DFT results

CoGeNiSi (space group Pm)
functional: MACE-MPA-0 (machine-learned potential)
remark: without LO-TO splitting
highest optical phonon frequency at Γ: 341 cm^-1

Al2As2Ga3Sb3 (space group Cm)
functional: GGA-PBEsol
a: 21.83 Å
lattice parameter b: 4.209 Å
c-axis lattice parameter: 5.946 Å
ρ: 4.915 g/cm³
mean nearest-neighbour (NN) spacing: 2.522 Å
lattice parameter β (conventional cell): 105.8 degrees

HgNI (space group P21/c), at 4 GPa
functional: GLLB-SC
CBM effective mass: 0.25 m_e

Ti2Nb2VN5 (space group R3m)
functional: MACE-MPA-0 (machine-learned potential)
remark: without LO-TO splitting
highest optical phonon frequency at Γ: 559 cm^-1